First-principles data

Au4BaMgZn2 [R-3m] / r2SCAN meta-GGA / asymmetry parameter of the electric field gradient at Mg 0.00
Ba4RhSe [C2/m] / r²SCAN+rVV10 / Vzz(Rh) 5.70 ×10²¹ V/m² / asymmetry parameter of the electric field gradient at Rh 0.34 / Vzz(Se) -2.58 ×10²¹ V/m² / asymmetry parameter of the electric field gradient at Se 0.85
Ca5Si2Bi2 [Cmce] / r²SCAN+rVV10 / calculated band-gap energy 0.00 eV
AlBa4Ga4 [P42/n] / r2SCAN meta-GGA / magnetic moment per atom 0.00 μ_B/atom
AuCoPd [P4/nmm], Mössbauer signal from 197Au nuclei / r2SCAN meta-GGA / quadrupolar splitting for Au 0.09 mm/s / Vzz(Au) 0.82 ×10²¹ V/m² / asymmetry parameter of the electric field gradient at Au 0.00
Fm-3m PbTe(110) on P63mc BeO(11-20) / r²SCAN+rVV10 with HSE06 band edges (remark: this method missed its lab check) / conduction-band offset (PbTe minus BeO) -5.57 eV
AgIr2O6 [P-31m], Mössbauer signal from 193Ir nuclei / r2SCAN meta-GGA / quadrupolar splitting for Ir -0.75 mm/s / Vzz(Ir) -4.27 ×10²¹ V/m² / asymmetry parameter of the electric field gradient at Ir 0.92
Ca2AuAl3 [P63/mmc] / r2SCAN meta-GGA / Vzz(Au) 0.71 ×10²¹ V/m² / asymmetry parameter of the electric field gradient at Au 0.00
AuClRb2 [Cmcm] / r²SCAN+rVV10 shifted to the HSE06 gap / direct absorption edge (α = 10 μm⁻¹) 1.97 eV
Sr2IrGe2 [C2/m] / r2SCAN meta-GGA / Vzz(Ir) 16.6 ×10²¹ V/m² / asymmetry parameter of the electric field gradient at Ir 0.07 / absolute value of the nuclear quadrupole coupling constant of iridium 327 MHz / highest zero-field quadrupole resonance frequency of the Ir nuclei 164 MHz
Cr2FeNi [Cmm2] / r2SCAN meta-GGA / magnetic moment per atom 0.81 μ_B/atom
Cu4AuZn3 [Pmma], 197Au Mössbauer spectrum / r2SCAN meta-GGA / quadrupolar splitting for Au 0.31 mm/s
Y6IrBi2 [P-62m], 193Ir Mössbauer spectrum / r²SCAN+rVV10 / quadrupolar splitting for Ir 3.42 mm/s / Vzz(Ir) 22.2 ×10²¹ V/m² / asymmetry parameter of the electric field gradient at Ir 0.00
FePb4S14Sb6 [P21/c] / r2SCAN meta-GGA / ⟨q_Bader⟩(Pb) 1.13 e / ⟨q_Bader⟩(Fe) 1.13 e / ⟨q_Bader⟩(Sb) 1.23 e / ⟨q_Bader⟩(S) -0.93 e
lithium iridate (Li2IrO3) [C2/c] / r2SCAN meta-GGA / E above hull 0.0 meV per atom / cohesive energy per atom 4.69 eV per atom / density 7.94 g/cm^3 / formation enthalpy with spin-orbit coupling -1.571 eV per atom
Cl5CoFr2 [I4mm] / r²SCAN+U+rVV10 / me* (∥ ab) 2.5 m0